Computed values

According to DFT-HSE06, HgCdZn2S3Se [Pm] (+1.2% equibiaxial strain in (001)) has a cell volume per atom of 23.8 A^3/atom.
At the PBE0+SOC level, Cd3ZnS4 [R3m] shows a calculated direct band gap of 2.873 eV.
According to DFT-HSE06, HgCd2MgTe4 [Pm] (P = 4 GPa) has a calculated direct band gap of 1.532 eV.
At the DFT-PBEsol level, YScAl2N4 [P4/mmm] shows a lowest q = 0 optical phonon frequency ν_opt (minus sign if imaginary) of -228.5 cm⁻¹.